CaHf2Pt2 (I4/mmm) | PET-OMat-S (machine-learned potential) | lowest optical phonon frequency at Γ (imaginary shown as negative) 105.5 1/cm
Nb4C2SnS (P-6m2) | HSE12+SOC | computed VBM–CBM gap 0.00 eV
Sr3CaAu (Pm-3m) | r2SCAN meta-GGA | average volume per atom 46.4 Å3/atom
ordered GaP0.8As0.2 (R3m), same cell size and shape as Ga5P4Sb | SevenNet-0 (machine-learned potential) | lowest optical phonon frequency at Γ (imaginary shown as negative) 47.43 1/cm
Lu4SnC2As (P-6m2) | PET-OMat-S (machine-learned potential) | arithmetic mean of the Voigt and Reuss shear moduli 52.07 GPa | aggregate Young's modulus Y (VRH) 130.3 GPa | stiffness matrix element C11 156.6 GPa | stiffness matrix element C12 57.52 GPa | stiffness matrix element C13 46.63 GPa | stiffness matrix element C33 172.2 GPa
K2TiTeO6 (Fm-3m) | MACE-MPA-0 (machine-learned potential) | average volume per atom 12.4 Å3/atom
ordered Ta2.5Nb0.5C2 (P4/m) | AM05 | density of states within about 0.4 eV of the Fermi energy 0.408 states/eV per atom | ΔE_mix vs. P4/mbm Nb3C2 and P4/mbm Ta3C2 -0.930 meV per atom
ZrTiPbS2 (Cmcm) | HSE06 hybrid DFT | density of states within about 0.2 eV of the Fermi energy 0.513 states/eV per atom